Compound, Space group, Theory, Electron density of states mass [m_e], Effective density of conduction states at 300 K [per cm³], Distance to the next conduction band [eV], Hole mass [m_e], Hole density of states mass [m_e], Effective density of valence states at 300 K [per cm³]
K2Ca2AsP, P4mm, r2SCAN+rVV10, 0.31, 4.3e+18, 0.89, 4.7, 6.9, 4.5e+20
Ag3 Br2 Cl6 Sb1, C2/m, r2SCAN+rVV10, 2.0, 7e+19, 2.78, 1.5, 3.5, 1.7e+20